Within HSE06+D3(BJ), a non-defective Al–O bond near the amorphous Al2O3/1L-WSe2 interface (1.8 Å into the amorphous Al2O3 from interface 1, total charge 0, reaction: among the atoms of Al-O + HF, a step that breaks Al-O and O-H and forms Al-F and O-H) (remark: one path at one site in one model; an end point may not be fully relaxed; may include a change elsewhere in the stack; not checked against measurements) is found to have an energy of the initial state relative to the neutral site alone and HF in the gas of -1.42 eV and an energy of the final state relative to the neutral site alone and HF in the gas of -0.75 eV.